DFT results

crystal & space group & method & result \\
\hline
Pd₃Mn₂Ge & C2/m & r2SCAN meta-GGA & Bader partial charge averaged over Mn sites 0.86 e; Bader partial charge averaged over Pd sites -0.61 e; Bader partial charge averaged over Ge sites 0.12 e \\
AgZn2Al & R-3m & r2SCAN meta-GGA & Bader partial charge averaged over Ag sites -0.19 e; Bader partial charge averaged over Zn sites -0.20 e; Bader partial charge averaged over Al sites 0.60 e \\
stannite copper cadmium tin sulphide & - & r2SCAN meta-GGA & Bader partial charge averaged over Cu sites 0.54 e; Bader partial charge averaged over Cd sites 0.92 e; Bader partial charge averaged over Sn sites 1.51 e; Bader partial charge averaged over S sites -0.88 e \\
WMgBaF₇ & P2₁/c & r2SCAN+U & Bader partial charge averaged over Ba sites 1.77 e; Bader partial charge averaged over Mg sites 1.79 e; Bader partial charge averaged over W sites 2.21 e; Bader partial charge averaged over F sites -0.82 e \\
KAuPuSe3 & Cmcm & r2SCAN+rVV10 & Bader partial charge averaged over K sites 0.82 e; Bader partial charge averaged over Au sites -0.17 e; Bader partial charge averaged over Pu sites 1.79 e; Bader partial charge averaged over Se sites -0.81 e \\
K4CoP2S8 & P-1 & r2SCAN+rVV10 & Bader partial charge averaged over K sites 0.83 e; Bader partial charge averaged over Co sites 0.72 e; Bader partial charge averaged over P sites 1.58 e; Bader partial charge averaged over S sites -0.90 e \\
LaGaF6 & Fm-3m & r2SCAN meta-GGA & Bader partial charge averaged over La sites 2.42 e; Bader partial charge averaged over Ga sites 2.23 e; Bader partial charge averaged over F sites -0.78 e \\
PaBa₃NaO₆ & R3̄c & r2SCAN meta-GGA & Bader partial charge averaged over Na sites 0.86 e; Bader partial charge averaged over Ba sites 1.55 e; Bader partial charge averaged over Pa sites 2.80 e; Bader partial charge averaged over O sites -1.38 e \\
Ti₄PdS₈ & R3̄m & r2SCAN meta-GGA & Bader partial charge averaged over Pd sites 0.43 e; Bader partial charge averaged over Ti sites 1.82 e; Bader partial charge averaged over S sites -0.97 e \\
Zn₂AgMg₃Y₃ & P6̄2m & r2SCAN meta-GGA & Bader partial charge averaged over Y sites 1.50 e; Bader partial charge averaged over Mg sites 1.23 e; Bader partial charge averaged over Ag sites -3.10 e; Bader partial charge averaged over Zn sites -2.54 e \\
Bi₄AuPd & I4/mcm & r2SCAN+rVV10 & Bader partial charge averaged over Pd sites -0.41 e; Bader partial charge averaged over Au sites -0.58 e; Bader partial charge averaged over Bi sites 0.25 e \\
Mn(PO4)F & P-1 & r2SCAN+U & Bader partial charge averaged over Mn sites 2.18 e; Bader partial charge averaged over P sites 3.89 e; Bader partial charge averaged over O sites -1.36 e; Bader partial charge averaged over F sites -0.62 e \\
GaCs₃Te₄ & Imm2 & r2SCAN+rVV10 & Bader partial charge averaged over Cs sites 0.78 e; Bader partial charge averaged over Ga sites 0.65 e; Bader partial charge averaged over Te sites -0.74 e \\
K₂RuN₃O₅Cl₃ & P2₁/m & r2SCAN meta-GGA & Bader partial charge averaged over K sites 0.89 e; Bader partial charge averaged over Ru sites 1.45 e; Bader partial charge averaged over N sites 0.39 e; Bader partial charge averaged over Cl sites -0.61 e; Bader partial charge averaged over O sites -0.52 e \\
Ga₂CuPd₄Y & R3̄m & r2SCAN meta-GGA & Bader partial charge averaged over Y sites 1.79 e; Bader partial charge averaged over Pd sites -0.72 e; Bader partial charge averaged over Cu sites 0.24 e; Bader partial charge averaged over Ga sites 0.42 e \\
Ag₄BaS₃ & Cmcm & r2SCAN meta-GGA & Bader partial charge averaged over Ag sites 0.32 e; Bader partial charge averaged over Ba sites 1.50 e; Bader partial charge averaged over S sites -0.93 e \\
Sc4BS3 & Cmmm & r2SCAN meta-GGA & Bader partial charge averaged over Sc sites 1.67 e; Bader partial charge averaged over B sites -2.21 e; Bader partial charge averaged over S sites -1.49 e \\
ScYB₄ & P6/mmm & r2SCAN meta-GGA & Bader partial charge averaged over Y sites 1.57 e; Bader partial charge averaged over Sc sites 1.64 e; Bader partial charge averaged over B sites -0.80 e \\
Na₆S₂O₈IF & Fm3̄m & r2SCAN meta-GGA & Bader partial charge averaged over Na sites 0.89 e; Bader partial charge averaged over S sites 4.06 e; Bader partial charge averaged over I sites -0.79 e; Bader partial charge averaged over O sites -1.47 e; Bader partial charge averaged over F sites -0.87 e \\
AgRhF5 & C2/c & r2SCAN meta-GGA & Bader partial charge averaged over Ag sites 1.00 e; Bader partial charge averaged over Rh sites 1.96 e; Bader partial charge averaged over F sites -0.59 e \\
Ca2FePt3Si4 & P-4m2 & r2SCAN meta-GGA & Bader partial charge averaged over Ca sites 1.42 e; Bader partial charge averaged over Fe sites 0.19 e; Bader partial charge averaged over Pt sites -1.94 e; Bader partial charge averaged over Si sites 0.70 e \\
LuGa & Cmcm & r2SCAN meta-GGA & Bader partial charge averaged over Lu sites 1.51 e; Bader partial charge averaged over Ga sites -1.51 e \\
tellurium & P6₃mc & r2SCAN+rVV10 & Bader partial charge averaged over Te sites 0.00 e \\
Pt₂Ni₃Mn₂ & C2/m & r2SCAN meta-GGA & Bader partial charge averaged over Mn sites 0.85 e; Bader partial charge averaged over Ni sites 0.05 e; Bader partial charge averaged over Pt sites -0.93 e \\